Simulation summary

## InB4P2Sb3 (R3m), at 4 GPa
DFT (r2SCAN) results
cell volume per atom: 17 Å^3/atom